DFT results

Crystal  Symmetry  Case  Functional  Calculated band-gap energy [eV]
TaNi2  Fmmm, #69  -  HISS  0.00
Ca2Pd2Bi  P4/mbm, #127  (100) face, 11.6 Å thick film  DFT-HSE06  0.00